compound, space group, case, measured, functional, remark, result
TiSi₃C₄, "Cm, monoclinic", -, -, LDA, doubtful: it includes the strain energy of another functional's geometry, ΔEf -0.12 eV atom⁻¹
ZrV2O7, Pa-3, "W substituting for Zr, 1 in 4", "undoped ZrV2O7 (Pa-3): optical gap 2.05 eV (ceramic, 298 K, UV-vis absorption)", HSE06, "doubtful: the moment doesn't fit the electron count, so bands are partly filled on this k-mesh", calculated largest eigenvalue gap in the neighborhood of the Fermi level 3.276 eV; calculated energy of the lowest unoccupied state relative to the highest occupied state 0.000 eV; total magnetization of the cell 0.500 μB; maximum local spin moment 0.181 μB
Sn4PtS5Se5, Cm, -, -, rev-vdW-DF2, -, me* 0.35 m0
(001) Au₃Cu₂ surface, "Immm, orthorhombic", 7.5 Å slab, Cu0.4Au0.6 (alloy): mean surface energy 0.91 J/m² (1123 K), r2SCAN, -, E_surf 1.11 J/m²
CaZnAsH, "R3̄m, rhombohedral", "neutral H vacancy defect (Vac_H), 56-atom host supercell, chemical potentials taken from the elemental phases", -, PET-OMat-S (machine-learned potential), -, formation energy E_f 0.87 eV
Chevrel-phase KMo₆S₈, -, "neutral H interstitial defect (Hᵢ), 30-atom host supercell, chemical potentials taken from the elemental phases", -, r2SCAN, -, formation energy E_f -0.03 eV
HfGe, Fm-3m, "(001) surface, 16.1 Å film", -, PBEsol, -, E_surf 1.05 J/m²
SiTe₂, -, "Si-site Al (Al_Si) in a sheet, sublattice concentration 1/8", -, HSE06, doubtful: it includes the strain energy of another functional's geometry, substitution energy E_sub -0.16 eV
Ta₃TiC₄, "R3̄m, rhombohedral", -, -, HISS, -, calculated VBM–CBM gap 0.00 eV
Y3RhAl3Sn2, P31m, "neutral Y interstitial, 27-atom cell", -, HSE06, doubtful: a label or description may not fit the structure that was computed, N(E) within ~0.4 eV of EF 0.367 states/eV per atom
(110) SrFe₂ZrO₆ surface, "Pmn2₁, orthorhombic", 8.8 Å slab, -, PBEsol, not the ground state, N(E) within ~0.2 eV of EF 0.339 states/eV per atom; spin polarisation near the Fermi level -94.76 %; maximum local spin moment 3.465 μB
Ag3Sn, P63/mmc, -, -, PBEsol, -, N(E) within ~0.4 eV of EF 0.261 states/eV per atom
(001) PbAl₂TiO₆ surface, "C2/c, monoclinic", 8.3 Å slab, -, HSEsol+SOC, -, CBM depth below vacuum 3.20 eV
Zr₃RhNi₂Ga₃, "P6̄2m, hexagonal", -, -, r2SCAN+rVV10, -, ΔEf -0.76 eV atom⁻¹
(101) BaRhB surface, "P4/nmm, tetragonal", 10.8 Å slab, -, PBEsol, -, calculated VBM–CBM gap 0.00 eV
SrPdAuAs₂, -, "(100) surface slab, ~9 Å thick, indexed on the ordered crystal's axes, outermost Au replaced by Cu", -, HSE06, -, work function φ 4.00 eV
Nb₃CrC₄, "Pm3̄m, cubic", -, -, PBEsol, -, N(E) within ~0.4 eV of EF 0.434 states/eV per atom; spin polarisation near the Fermi level 13.17 %; maximum local spin moment 1.952 μB
TiCo, "Pm3̄m, cubic", "Co-site Li (Li_Co), sublattice concentration 1/16", -, PBEsol, -, substitution energy E_sub 1.37 eV
Pu₂Pt, "Pnma, orthorhombic", -, -, LDA, doubtful: it includes the strain energy of another functional's geometry, ΔEf -0.51 eV atom⁻¹
InSbGeTe4, -, "Cd substituting for In in a sheet, 1 in 4", -, r2SCAN, -, cell length a 4.261 Å; distance between the outermost atomic planes 10.65 Å; average nearest-neighbor distance at the 6-coordinate dopant site 3.083 Å; ΔA_atom/A_atom -0.241 %
Mn₄Co₃Ni, "Fmm2, orthorhombic", -, -, MACE-MPA-0 (machine-learned potential), -, ΔEf -0.01 eV atom⁻¹
(001) Fe₅Ni₆Ge surface, "Immm, orthorhombic", 5.2 Å slab, -, PBEsol+DMFT, -, largest lasting magnetic moment of any d shell in the paramagnetic regime 2.722 μB; largest equal-time local magnetic moment of any d shell 2.869 μB
MgCdSTe, "P3m1, trigonal", "neutral O interstitial defect (Oᵢ), 36-atom host supercell, chemical potentials taken from the elemental phases", -, HSE06, doubtful: it includes the strain energy of another functional's geometry, formation energy E_f -0.73 eV
Al2MnWO8, Cmmm, "Ga substituting for Al, 1 in 4", -, HSE06, doubtful: it includes the strain energy of another functional's geometry, substitution energy E_sub 3.09 eV
RuCuSn₄, "Fmmm, orthorhombic", "Sn-site Pb (Pb_Sn), sublattice concentration 1/16", -, PBEsol, -, N(E) within ~0.4 eV of EF 0.389 states/eV per atom
CrAg₃S₄, "I4̄2m, tetragonal", "S-site Br (Br_S), sublattice concentration 1/16", -, r2SCAN, doubtful: it includes the strain energy of another functional's geometry, substitution energy E_sub -0.70 eV
Mg₄La₅Al, "P4/mmm, tetragonal", "neutral Al-on-Mg antisite defect (Al_Mg) (14-fold site), cell size N_atoms = 40", -, r2SCAN, doubtful: the result may have an error that comes from the set-up or the analysis, mean outward NN displacement Δr around the defect -0.059 Å
(101̄0) Ti₆N₂O surface, "P3̄1m, trigonal", 8.9 Å slab, -, r2SCAN+D3(BJ)-ATM, -, N(E) within ~0.2 eV of EF 0.698 states/eV per atom
Sr2RhPtN, P4/mmm, "As substituting for N, 1 in 6", -, r2SCAN+SOC, -, substitution energy E_sub 2.12 eV
(010) Ba₂SrAl₂As₄ surface, "C2/m, monoclinic", 4.2 Å slab, -, PBEsol, -, ionization potential (IP) 3.40 eV
Ti₄InC₂P, "P6̄m2, hexagonal", "Ti-site Ta (Ta_Ti) (site 2 of 2), sublattice concentration 1/16", -, r2SCAN+D3(BJ)-ATM, -, substitution energy E_sub 0.27 eV
Cu₈Sb, "I4/mmm, tetragonal", -, -, PBEsol, -, B0 147 GPa